Zr$_5$Co$_2$Ga (space group I4/mcm), substitutional Sn on the Ga site, 1 in 4 / HSE06 hybrid DFT / density of states N(E) averaged over approximately E$_F$ ± 0.4 eV: 0.650 states/eV per atom
SrMg4Ga2 (space group Cmmm), neutral Sr vacancy, 42-atom cell / r²SCAN+SOC / density of states N(E) averaged over approximately E$_F$ ± 0.4 eV: 0.426 states/eV per atom
FeCoNi3 (space group Cm) / WC / density of states N(E) averaged over approximately E$_F$ ± 0.4 eV: 1.082 states/eV per atom / DOS spin polarization near E$_F$: -59.96 % / largest local magnetic moment (spin contribution): 2.689 μB
fluorite-type purple plague, substitutional Ge on the Al site, 1 in 16 / DFT-LDA / density of states N(E) averaged over approximately E$_F$ ± 0.4 eV: 0.281 states/eV per atom